First-principles data

rev-vdW-DF2 run on the reaction Mo(HN(CH3)2)(N(CH3)2)2(NH2)* → Mo(N(CH3)2)2(NH2)* + HN(CH3)2* on Mo/N-terminated β-Mo2N(001) (remark: this method missed its lab check; the program warned about an electronic state; only an estimate, as no saddle converged) finished: barrier height from the adsorbed reactant to the transition state = 0.83 eV
rev-vdW-DF2 run on elementary step AlH(CH3)* → Al(CH3)* + H* on the Al/Cu-terminated η2-CuAl(001) surface, with cell axes ordered b < c < a (remark: this method missed its lab check) finished: barrier height from the adsorbed reactant to the transition state = 0.82 eV
rev-vdW-DF2 run on reaction Hf(NH3)CpCl* → HfCpCl* + NH3* on Hf/N-terminated HfN(100) (remark: this method missed its lab check) finished: barrier height from the adsorbed reactant to the transition state = 0.17 eV
r²SCAN+rVV10//rev-vdW-DF2 run on surface reaction SiH2I2* → SiH2I* + I* on silicon-terminated tetragonal WSi2(112) precovered with 4.8 CH3/nm², cell cross-section 1.24 nm^2 (remark: the same calculation in rev-vdW-DF2 missed its lab check on clean surfaces' barriers; the barrier may be too high, as the path starts above the reactants' lowest state; the surface itself rearranges; the layer rearranges into a higher form than its reference, and a lower one may exist) finished: barrier height from the adsorbed reactant to the transition state = 1.43 eV, energy of the activated complex relative to the reactant in the gas phase = 1.07 eV